We ran r²SCAN with a full core hole on an O atom (neighbours Ga at 1.84 Å (which has 4 O), Ga at 1.87 Å (4 O), Ga at 1.88 Å (5 O); 1.93 Å from the defect) at an O vacancy (charge +2; the missing O was bonded to 3 Ga; nearest metals Ga at 2.0 Å, Ga at 2.1 Å, Ga at 2.7 Å, Ga at 2.9 Å and Ga at 3.3 Å) in amorphous Ga-Zn oxide (Ga:Zn = 5:1) (1 eV broadening, energy scale calibrated to ZnO's measured peak) (remark: not checked against measurements; a learned potential made the glass; includes a lasting rearrangement of the glass) and found that its O K-edge absorption cross section at the 1st of 3 peaks is 1.05 Mb, its absolute height of the 2nd of 3 peaks in the oxygen K-edge absorption spectrum is 1.19 Mb and its O K-edge XANES peak cross-section (peak 3 of 3) is 0.35 Mb.

We ran r²SCAN with a full core hole on an O atom (neighbours In at 2.06 Å (which has 5 O), Zn at 2.07 Å (5 O), In at 2.19 Å (6 O), In at 2.55 Å (6 O)) in amorphous InGaZnO₄ cooled from the melt at 3 K/ps (non-defective cell, melt-quench realization 6, spectrum broadened by 1 eV, photon energies calibrated using the experimental ZnO peak) (remark: not checked against measurements; a learned potential made the glass) and found that its O K-edge absorption cross section at the 1st of 4 peaks is 0.97 Mb, its absolute height of the 2nd of 4 peaks in the oxygen K-edge absorption spectrum is 0.81 Mb, its O K-edge XANES peak cross-section (peak 3 of 4) is 0.38 Mb and its photoabsorption cross-section σ at O K-edge peak 4 of 4 is 0.39 Mb.

We ran r²SCAN with half a core hole on an O atom (of a hydroxyl; neighbours Ga at 1.85 Å (which has 4 O), Ga at 1.88 Å (4 O); H at 1.028 Å; 1.03 Å from the defect) at interstitial H (charge +1; as a hydroxyl; nearest metals Ga at 2.4 Å, Ga at 2.5 Å, Ga at 2.5 Å, Zn at 2.6 Å and Zn at 2.7 Å) in amorphous Ga-Zn oxide (Ga:Zn = 1:1) (1 eV broadening, energy scale calibrated to ZnO's measured peak) (remark: not checked against measurements; a learned potential made the glass) and found that its O K-edge absorption cross section at the 1st of 2 peaks is 0.90 Mb and its absolute height of the 2nd of 2 peaks in the oxygen K-edge absorption spectrum is 1.85 Mb.

When an O atom (neighbours Ga at 1.90 Å (which has 4 O), Ga at 2.02 Å (5 O), In at 2.04 Å (4 O); 3.97 Å from the defect) at an O vacancy (charge +2; the missing O was bonded to 3 Ga; nearest metals Ga at 2.1 Å, Ga at 2.4 Å, Ga at 2.5 Å, In at 3.2 Å and Ga at 3.3 Å) in In-Ga-O in the amorphous phase (In:Ga at. ratio 1:2) (spectral broadening 1 eV, measured ZnO peak used as the energy calibration standard) is calculated with r²SCAN with half a core hole (remark: not checked against measurements; a learned potential made the glass), the O K-edge absorption cross section at the 1st of 5 peaks is 1.12 Mb, the absolute height of the 2nd of 5 peaks in the oxygen K-edge absorption spectrum is 0.82 Mb, the O K-edge XANES peak cross-section (peak 3 of 5) is 0.85 Mb, the photoabsorption cross-section σ at O K-edge peak 4 of 5 is 0.76 Mb and the photoabsorption cross-section σ at O K-edge peak 5 of 5 is 0.49 Mb.

When an O atom (neighbours In at 2.17 Å (which has 6 O), In at 2.18 Å (4 O), In at 2.21 Å (6 O), In at 2.25 Å (5 O); 2.41 Å from the defect) at an O vacancy (charge 0; the missing O was bonded to 4 In; nearest metals In at 1.9 Å, In at 1.9 Å, In at 2.3 Å, In at 2.4 Å and In at 3.8 Å) in In-Zn-O in the amorphous phase (In:Zn at. ratio 5:1) (spectral broadening 1 eV, measured ZnO peak used as the energy calibration standard) is calculated with LAK with a full core hole on r²SCAN geometries (remark: not checked against measurements; a learned potential made the glass; it may ionize in a larger cell), the O K-edge absorption cross section at the 1st of 2 peaks is 1.18 Mb and the absolute height of the 2nd of 2 peaks in the oxygen K-edge absorption spectrum is 0.68 Mb.

We ran r²SCAN with a full core hole on an O atom (neighbours Zn at 1.95 Å (which has 4 O), Ga at 2.15 Å (5 O), In at 2.18 Å (6 O), In at 2.24 Å (6 O); 3.5 Å from the defect) at an O vacancy (charge 0; the missing O was bonded to 2 Ga and 1 Zn; nearest metals Ga at 1.3 Å, Zn at 1.9 Å, Ga at 2.7 Å, Zn at 2.8 Å and In at 3.4 Å) in amorphous In-Ga-Zn-O (In:Ga:Zn = 2:1:2) (spectral broadening 1 eV, measured ZnO peak used as the energy calibration standard) (remark: not checked against measurements; a learned potential made the glass; includes a lasting rearrangement of the glass) and found that its O K-edge absorption cross section at the 1st of 3 peaks is 1.10 Mb, its absolute height of the 2nd of 3 peaks in the oxygen K-edge absorption spectrum is 0.75 Mb and its O K-edge XANES peak cross-section (peak 3 of 3) is 0.66 Mb.

We ran LAK with a full core hole on r²SCAN geometries on an O atom (neighbours Ga at 1.89 Å (which has 4 O), In at 2.06 Å (5 O), In at 2.16 Å (6 O)) in amorphous In-Ga-Zn-O (In:Ga:Zn = 3:2:1) (non-defective cell, melt-quench realization 8, spectrum broadened by 1 eV, photon energies calibrated using the experimental ZnO peak) (remark: not checked against measurements; a learned potential made the glass) and found that its O K-edge absorption cross section at the 1st of 2 peaks is 0.94 Mb and its absolute height of the 2nd of 2 peaks in the oxygen K-edge absorption spectrum is 0.76 Mb.

We ran LAK with a full core hole on r²SCAN geometries on an O atom (neighbours Ga at 1.90 Å (which has 4 O), Zn at 2.00 Å (4 O), Zn at 2.08 Å (4 O), In at 2.45 Å (6 O), Zn at 2.50 Å (5 O)) in amorphous In-Ga-Zn-O (In:Ga:Zn = 2:1:3) (non-defective cell, melt-quench realization 4, spectrum broadened by 1 eV, photon energies calibrated using the experimental ZnO peak) (remark: not checked against measurements; a learned potential made the glass) and found that its O K-edge absorption cross section at the 1st of 2 peaks is 1.41 Mb and its absolute height of the 2nd of 2 peaks in the oxygen K-edge absorption spectrum is 0.87 Mb.

When an O atom (neighbours Ga at 1.85 Å (which has 4 O), Ga at 1.87 Å (4 O), Ga at 2.20 Å (5 O), Zn at 2.28 Å (6 O)) in amorphous Ga-Zn oxide (Ga:Zn = 2:1) (defect-free, quenched sample 1, 1 eV broadening, energy scale calibrated to ZnO's measured peak) is calculated with LAK with a full core hole on r²SCAN geometries (remark: not checked against measurements; a learned potential made the glass), the O K-edge peak absorption cross section (single peak) is 1.26 Mb.

We ran LAK with a full core hole on r²SCAN geometries on an O atom (neighbours Ga at 1.83 Å (which has 4 O), Zn at 2.05 Å (4 O), In at 2.10 Å (6 O), Ga at 2.25 Å (5 O)) in amorphous In-Ga-Zn-O (In:Ga:Zn = 2:1:1) (non-defective cell, melt-quench realization 6, spectrum broadened by 1 eV, photon energies calibrated using the experimental ZnO peak) (remark: not checked against measurements; a learned potential made the glass) and found that its O K-edge absorption cross section at the 1st of 2 peaks is 1.03 Mb and its absolute height of the 2nd of 2 peaks in the oxygen K-edge absorption spectrum is 0.93 Mb.

When an O atom (neighbours In at 2.06 Å (which has 5 O), In at 2.10 Å (5 O), In at 2.17 Å (5 O); 2.54 Å from the defect) at an O vacancy (charge 0; the missing O was bonded to 3 In and 1 Ga; nearest metals Ga at 1.5 Å, In at 2.2 Å, In at 2.2 Å, In at 2.8 Å and In at 3.6 Å) in amorphous In-Ga-Zn-O (In:Ga:Zn = 10:1:1) (spectral broadening 1 eV, measured ZnO peak used as the energy calibration standard) is calculated with r²SCAN with a full core hole (remark: not checked against measurements; a learned potential made the glass; the structure isn't a minimum in HSE06; includes a lasting rearrangement of the glass), the O K-edge absorption cross section at the 1st of 3 peaks is 0.81 Mb, the absolute height of the 2nd of 3 peaks in the oxygen K-edge absorption spectrum is 0.71 Mb and the O K-edge XANES peak cross-section (peak 3 of 3) is 0.62 Mb.

When an O atom (neighbours Zn at 1.97 Å (which has 5 O), Ga at 1.97 Å (4 O), In at 2.19 Å (3 O), In at 2.22 Å (6 O); 3.6 Å from the defect) at an O vacancy (charge 0; the missing O was bonded to 3 In; nearest metals In at 1.5 Å, In at 2.3 Å, In at 2.8 Å, In at 3.8 Å and In at 3.9 Å) in amorphous In-Ga-Zn oxide (In:Ga:Zn = 4:1:1) (1 eV broadening, energy scale calibrated to ZnO's measured peak) is calculated with r²SCAN with a full core hole (remark: not checked against measurements; a learned potential made the glass; includes a lasting rearrangement of the glass), the O K-edge absorption cross section at the 1st of 3 peaks is 1.00 Mb, the absolute height of the 2nd of 3 peaks in the oxygen K-edge absorption spectrum is 0.94 Mb and the O K-edge XANES peak cross-section (peak 3 of 3) is 0.47 Mb.

When an O atom (neighbours Zn at 1.95 Å (which has 4 O), In at 2.02 Å (5 O), In at 2.04 Å (4 O); 2.39 Å from the defect) at an O vacancy (charge +2; the missing O was bonded to 3 In and 1 Zn; nearest metals In at 2.3 Å, Zn at 2.5 Å, In at 2.7 Å, In at 3.2 Å and In at 3.3 Å) in In-Zn-O in the amorphous phase (In:Zn at. ratio 1:2) (spectral broadening 1 eV, measured ZnO peak used as the energy calibration standard) is calculated with r²SCAN with a full core hole (remark: not checked against measurements; a learned potential made the glass), the O K-edge absorption cross section at the 1st of 2 peaks is 0.79 Mb and the absolute height of the 2nd of 2 peaks in the oxygen K-edge absorption spectrum is 0.90 Mb.

When an O atom (neighbours Zn at 1.99 Å (which has 4 O), Zn at 2.00 Å (4 O), Zn at 2.06 Å (4 O), In at 2.08 Å (5 O)) in In-Zn-O in the amorphous phase (In:Zn at. ratio 1:5) (non-defective cell, melt-quench realization 3, spectrum broadened by 1 eV, photon energies calibrated using the experimental ZnO peak) is calculated with r²SCAN with a full core hole (remark: not checked against measurements; a learned potential made the glass), the O K-edge absorption cross section at the 1st of 3 peaks is 0.93 Mb, the absolute height of the 2nd of 3 peaks in the oxygen K-edge absorption spectrum is 1.15 Mb and the O K-edge XANES peak cross-section (peak 3 of 3) is 0.38 Mb.

When an O atom (of a hydroxyl; neighbours Zn at 2.08 Å (which has 4 O), Zn at 2.11 Å (4 O), In at 2.13 Å (5 O); H at 0.988 Å; 0.99 Å from the defect) at interstitial H (charge +1; as a hydroxyl; nearest metals Zn at 2.4 Å, Zn at 2.6 Å, Ga at 2.6 Å, In at 2.8 Å and Ga at 2.8 Å) in amorphous In-Ga-Zn-O (In:Ga:Zn = 1:1:2) (spectral broadening 1 eV, measured ZnO peak used as the energy calibration standard) is calculated with r²SCAN with half a core hole (remark: not checked against measurements; a learned potential made the glass), the O K-edge absorption cross section at the 1st of 2 peaks is 0.56 Mb and the absolute height of the 2nd of 2 peaks in the oxygen K-edge absorption spectrum is 1.52 Mb.

We ran LAK with a full core hole on r²SCAN geometries on an O atom (neighbours Zn at 1.90 Å (which has 3 O), Zn at 1.91 Å (3 O), Zn at 1.98 Å (5 O), In at 2.23 Å (5 O); 3.08 Å from the defect) at an O vacancy (charge +2; the missing O was bonded to 4 Zn; nearest metals Zn at 2.5 Å, Zn at 2.6 Å, Zn at 2.6 Å, Zn at 2.9 Å and Zn at 3.0 Å) in amorphous In-Ga-Zn oxide (In:Ga:Zn = 5:1:6) (1 eV broadening, energy scale calibrated to ZnO's measured peak) (remark: not checked against measurements; a learned potential made the glass) and found that its O K-edge absorption cross section at the 1st of 4 peaks is 0.90 Mb, its absolute height of the 2nd of 4 peaks in the oxygen K-edge absorption spectrum is 0.88 Mb, its O K-edge XANES peak cross-section (peak 3 of 4) is 0.69 Mb and its photoabsorption cross-section σ at O K-edge peak 4 of 4 is 0.50 Mb.